First-principles data

When a (110) film of TaMn (about 13 Å thick, with cobalt in place of the outermost manganese) is calculated with r2SCAN, the N(E) within ~0.2 eV of EF is 0.359 states/eV per atom.
When a Mg2Au3Bi(110) slab (P4/mmm) (9.4-Å-thick slab) is calculated with LDA (remark: doubtful), the N(E) within ~0.2 eV of EF is 0.293 states/eV per atom.